1. RbNp2Br11 (space group No. 72): r²SCAN+U mean Bader charge (Rb) 0.90 e, mean Bader charge (Np) 2.16 e, mean Bader charge (Br) -0.47 e
2. Li3Pd4Ge (space group I4/mmm): r²SCAN electrons per atom (filled shells, Pd 4d) 9.5, band centre from the Fermi level (filled shells, Pd 4d) -3.21 eV, electrons per atom (filled shells, Ge 4s) 1.4, band centre from the Fermi level (filled shells, Ge 4s) -9.44 eV, electrons per atom (filled shells, Ge 4p) 2.9, band centre from the Fermi level (filled shells, Ge 4p) -4.24 eV
3. IrPt2Zn8 (space group No. 71): r²SCAN electrons per atom (filled shells, Ir 5d) 8.6, band centre from the Fermi level (filled shells, Ir 5d) -2.76 eV, electrons per atom (filled shells, Pt 5d) 9.4, band centre from the Fermi level (filled shells, Pt 5d) -3.66 eV, electrons per atom (filled shells, Zn 3d) 10, band centre from the Fermi level (filled shells, Zn 3d) -7.59 eV
4. ordered Ge0.5Si0.5As0.5P0.5 (space group No. 156): r²SCAN+rVV10 mean Bader charge (Ge) 0.23 e, mean Bader charge (Si) 1.49 e, mean Bader charge (As) -0.32 e, mean Bader charge (P) -1.40 e
5. Y3Rh9Sn3Ge2 (space group No. 189): r²SCAN elastic constant (C11) 257 GPa, elastic constant (C12) 101 GPa, elastic constant (C13) 124 GPa, elastic constant (C33) 255 GPa, elastic constant (C44) 76.5 GPa
6. Ca2VO3(AsO4) (space group Cm): HSE06 computed band gap 5.28 eV
7. Sc3Pt2Ga (space group No. 123): r²SCAN resistivity times mean free path along worst axis 24.4 ×10⁻¹⁶ Ω m²
8. Na2LiScF6 (space group No. 14): r²SCAN mean Bader charge (Na) 0.91 e, mean Bader charge (Li) 0.92 e, mean Bader charge (Sc) 2.22 e, mean Bader charge (F) -0.83 e